r²SCAN gives tetragonal SrPdZnSn2 (P4/nmm) an Im ε_inter at ħω = 0.5 eV of 53, an Im ε_inter at ħω = 0.75 eV of 38, an Im ε_inter at ħω = 1 eV of 30, an Im ε_inter at ħω = 1.25 eV of 20, an Im ε_inter at ħω = 1.5 eV of 17 and an Im ε_inter at ħω = 2 eV of 11.